When the aqueous conversion of [Ti(C6H11NO4)(OH)2] (distorted octahedral, singlet, ligand bound by 1 alcohol O, 1 alcohol OH, 1 amine N and 1 carboxyl O, protonated at coordinated alcohol O) to [Ti(C6H10NO4)(OH)(H2O)] (octahedral, singlet, ligand bound by 2 alcohol O, 1 amine N and 1 carboxyl O) (balanced by liquid water; ligand, in any protonation state: bicinate) is calculated with LC-ωPBE-D3(BJ)/SMD//B3LYP-D4 with no outer waters (remark: not checked against measurements), the standard Gibbs free energy change at 25 °C is 5.2 kJ mol⁻¹.

When the aqueous cleavage of the Ga-N bond of Ga(OH)2(H2O)-NHGa(OH)2(H2O) (a cluster model of GaN) by oxalic acid (3 additional explicit water molecules, 1 M etchant, pathway in which the metal first binds the incoming group) is calculated with r2SCAN-D4/SMD//B3LYP-D4 (remark: this method missed its lab check; rough, as its top isn't a saddle; the metal has fewer neighbors than in many solids, so may react far more easily than its film; the metal may hold too few waters; ωB97M-V's barriers on metals are below measured ones; forms with a further bridge, which can be much lower, were left out), the activation free energy at 25 °C (largest rise from the reactants or any earlier minimum) is 63.4 kJ mol⁻¹ and the lg(k/s⁻¹) per bond from Eyring theory at 25 °C and c(etchant) = 1 mol/L is 1.7.

We ran PBEsol ΔSCF on r2SCAN+rVV10 geometries on a surface Ru atom (bonded to O and 9 Ru, and to Cl of the adsorbate; 1.1 Å below the adsorbate-free surface's top heavy atom; one of 2 alike) beside intact adsorbed TaCl5 on Ru(0001), with a quarter layer of O in hcp hollows (2×2) (coverage 0.99 per nm²) (remark: its lab check passed, but had no case like this) and found that its Ru 3d5/2 BE (vs. EF, one-point calibration to experiment) is 280.14 eV and its Ru 3d5/2 BE shift from the substrate signal is 0.14 eV.

When GaAs (F-43m) with Se on 3.7% of the As sites (8.1×10²⁰ cm⁻³) (periodic array of neutral dopants, at the undoped r2SCAN lattice, no spin-orbit coupling) is calculated with HSE06 on r2SCAN geometries (remark: not checked against measurements), the VBM shift upon doping, with host-core alignment is -0.084 eV, the band-unfolding weight of the VBM state is 98 %, the Se character at the top of the valence band is 1.6 %, the conduction-band shift ΔEc relative to the undoped crystal, aligned at the host cores is -0.199 eV, the band-unfolding weight of the CBM state is 86 % and the atom-projected weight of Se at the conduction band edge EC is 4.5 %.

When tetragonal (P42/nmc) Hf0.5Zr0.5O2 with Sc on 6.25% of the cation sites and compensating vacancies on 1.56% of the O sites (clamped to the polar phase's (111) plane at +2% biaxial strain, in its own lowest orientation, one quasi-random Hf15Zr15Sc2O63 cell) is calculated with LDA (remark: not checked against measurements; the tetragonal cell is distorted, and is tetragonal only on average), the pseudocubic short-axis length is 5.041 angstrom, the median of the three pseudocubic lattice parameters is 5.061 angstrom and the pseudocubic long-axis length is 5.137 angstrom.

When the elementary step HCO* + * → CH* + O* on Ni(111) is calculated with optB88-vdW//rev-vdW-DF2 (remark: the same calculation in rev-vdW-DF2 missed its lab check), the intrinsic activation energy of the surface step, from the adsorbed reactant is 0.98 eV.

We ran r2SCAN on interstitial Ca in Al4Ca in I4/mmm (remark: not checked against measurements; a lower path may exist) and found that its ΔVm for basal-plane hops is 5.8 Å3, its ν* (Vineyard), ⊥ c is 26 THz and its modulus of the saddle-point imaginary phonon frequency for migration perpendicular to the c axis is 1.8 THz.

We ran ωB97M-V//ωB97X-D3(BJ) on the gas-phase dissociation Co(PF3)3 → Co(PF3)2 + PF3 (remark: not checked against measurements; the double hybrid and the other functionals disagree) and found that its bond cleavage energy at 0 K is 1.43 eV.

We ran ωB97M-V//ωB97X-D3(BJ) on the gas-phase dissociation AlMe3⁻ → AlMe2⁻ + CH3 (remark: not checked against measurements; the ion is at best metastable) and found that its 0 K dissociation energy is 2.51 eV.

When the hexagonal 4H polymorph of BaCeO3 (unstressed) is calculated with HSE06 on r2SCAN+rVV10 geometries (remark: not checked against measurements; the 4H hexagonal cell's phonons weren't tested), the relative energy (perovskite = 0) is 541.3 meV per formula unit.

We ran RPBE on the Σ75 (7-51)[11-2] symmetric tilt grain boundary in fluorite NiSi2 (remark: not checked against measurements; a lower structure may exist; the cut leaves faces that lie above the crystal's plain ones; may depend on the cell's size) and found that its work of separation into two free surfaces is 1.34 J/m².

We ran r2SCAN on a Zn atom (bonded to 3 O; 3.46 Å from the defect) at an O vacancy holding one H (charge +1; as H on metal; the missing O was bonded to 1 In, 1 Ga and 2 Zn; nearest metals In at 2.0 Å, Zn at 2.3 Å, Zn at 2.4 Å, Ga at 2.7 Å and Zn at 3.5 Å) in amorphous In-Ga-Zn-O (In:Ga:Zn = 1:1:2) (remark: such values missed their lab check; a learned potential made the glass; includes a lasting rearrangement of the glass) and found that its ⁶⁷Zn NQCC (C_Q) is 49.9 MHz and its asymmetry parameter of the nuclear quadrupole interaction is 0.58.

We ran r2SCAN+rVV10 on the reaction Mo(CO)6 → Mo(CO)5* + CO* at a full inhibitor layer of 1,3-dimethylimidazol-2-ylidene (bound by IMe → C5H7N2* + ½ H2; 2.6 per nm²) on Mo (110), bare (surface cell area 1.54 nm²) (remark: not checked against measurements; the inhibitors move aside, over an unknown barrier) and found that its ΔE, separated reactants → adsorbed products is -1.32 eV.

We ran rev-vdW-DF2//r2SCAN+rVV10 on the reaction MoF6 → MoF5* + F* (dissociative adsorption) on bare monoclinic HfO2(-111) (1.31 nm² cell) (remark: r2SCAN+rVV10 missed its lab check on barriers; a higher saddle may lie on the way; a lower path may exist; the saddle covers only a later part of the step) and found that its activation energy from the start of the reaction path is 0.79 eV, its ΔETS with reactants at infinite separation as reference is -2.71 eV and its overall energy barrier (largest rise from any state to a later one) is 0.79 eV.

When N interstitial migration in bcc W (path: the lowest for long-range travel) is calculated with RPBE (remark: the same calculation in PBEsol missed its lab check), the migration volume (positive if pressure raises the barrier) is 1.7 Å3, the biaxial strain sensitivity of the activation energy for migration, (110) plane, tension positive, signed minimum over orientations is -56 meV/%, the highest slope of migration energy vs. tensile biaxial strain in the (110) plane among hop orientations is 2 meV/%, the minimum strain derivative of the migration barrier over orientations, uniaxial stress along [100] (tensile strain positive) is -41 meV/% and the (∂Em/∂ε)_max over orientations, uniaxial stress along [100], tension positive is 40 meV/%.

When the (Ge_In–F_i) defect complex in bixbyite In2O3 (charge +1, spin 1/2, on the In site with 6 O at a mean 2.18 Å, about C1 symmetry, nucleus: Ge with 6 O at 1.86 to 2.00 Å, part of the defect, 1.89 Å from the atom with the most spin) is calculated with HSE06 (remark: a lower, rearranged state exists), the e²qQ/h of ⁷³Ge is 17.9 MHz, the nuclear quadrupole coupling asymmetry η is 0.64, the Voronoi spin population of the atom is -0.011 electrons, the s contribution to the site's PAW-sphere spin magnetisation is -0.005 electrons, the site-projected net spin of p character (PAW sphere) is -0.010 electrons and the integrated d spin density inside the atomic PAW sphere is -0.001 electrons.

When near-interface regular Hf–O bond, a-HfO2 on a-In2O3 (2.0 Å into the amorphous HfO2 from interface 1, total charge 0, reaction: Hf-O + H2 → Hf-H + H-O) is calculated with RPBE + transition-state theory with a kT/h prefactor (remark: one path at one site in one model; an end point may not be fully relaxed; not checked against measurements), the log10 of the ZPE-corrected forward rate constant in s⁻¹ at 125 °C is -8.1 and the log10 of the ZPE-corrected forward rate constant in s⁻¹ at 400 °C is 0.7.

When the gas-phase dissociative electron attachment e⁻ + Ti(tBu)Cl3 → Ti(tBu)Cl2 + Cl⁻ is calculated with PBE0-D3(BJ)//ωB97X-D3(BJ) (remark: not checked against measurements), the thermodynamic energy threshold E_thr at 0 K is 0.72 eV.

When bis(cyclopentadienyl)ruthenium adsorbed on a full inhibitor layer of bis(dimethylamino)dimethylsilane (bound by SiMe2(NMe2)2 + H* → SiC4H12N* + C2H7N; 0.7 per nm²) on methyl-terminated amorphous SiO2 with residual OH (2.8 Si-CH3 and 1.4 OH per nm²), a model of SiOCH (surface cell area 1.45 nm²) is calculated with r2SCAN+rVV10 (remark: not checked against measurements; one patch of a glass that a learned potential made; the slab may have a lower form), the E_ads of the molecule (negative = bound) is -0.62 eV.

When SrPdCd2 in Cmcm (structure optimized with r2SCAN, axes chosen so that b > c > a) is calculated with r2SCAN with spin–orbit coupling + Boltzmann transport with a constant mean free path (remark: the same calculation in r2SCAN missed its lab check; the mean Hall coefficient's sign depends on the scattering that is assumed; so anisotropic that a polycrystal's value can lie far from the mean), the low-field ordinary Hall constant at 295 K for a field applied along the a direction (positive if hole-like) is -0.951 ×10⁻¹⁰ m³/C, the ordinary Hall coefficient for B ∥ b and ωcτ ≪ 1 at 295 K (RH < 0 for electrons) is -0.555 ×10⁻¹⁰ m³/C, the ordinary Hall coefficient R0 in the low-field limit (T = 295 K, H ∥ c, negative for electrons) is 1.53 ×10⁻¹⁰ m³/C and the ordinary Hall effect (OHE) coefficient averaged over orientations at 295 K (weak field, negative for electrons) is 0.009 ×10⁻¹⁰ m³/C.

When the reaction HfH* → Hf* + H* on the Hf/N-terminated HfN(100) surface is calculated with harmonic transition-state theory on RPBE//rev-vdW-DF2 (remark: the program warned about an electronic state), the log10 of the rate constant of the forward reaction in s⁻¹ at 200 °C is 3.6, the log10 of the rate constant of the forward reaction in s⁻¹ at 300 °C is 5.3, the log10 of the rate constant of the forward reaction in s⁻¹ at 400 °C is 6.5 and the log10 kb (s⁻¹ per site, unit coverages) at 300 °C is 10.0.

When gaseous BOBr⁻ (doublet, anion of: bromooxoboron) is calculated with ωB97X-D3(BJ), the net atomic charge of boron in the Hirshfeld scheme is -0.08 e, the net atomic charge of oxygen in the Hirshfeld scheme is -0.51 e, the net atomic charge of bromine in the Hirshfeld scheme is -0.41 e, the net Hirshfeld spin population at the B site is 0.65, the net Hirshfeld spin population at the O site is 0.08 and the net Hirshfeld spin population at the Br site is 0.27.

When amorphous indium gallium oxide (In:Ga = 2:1) with self-trapped holes forming a peroxide defect of charge +2 (on atoms within a few Å of an O site at the top of the valence band, originally bonded to In at 2.14 Å, In at 2.19 Å, In at 2.20 Å, In at 2.27 Å, Fermi level at the conduction band minimum, against the perfect film) is calculated with HISS (remark: a learned potential made the glass; not checked against measurements, and a related check on crystals missed; one site in one model), the energy of formation for charge state +2 is 3.21 eV.

We ran scalar-relativistic r2SCAN on a neutral Ge atom interacting with a neutral Cs atom in vacuum (putative electronic ground state) and found that its energy of the next electron configuration found above the lowest at 2.8 Å separation is 0.94 eV.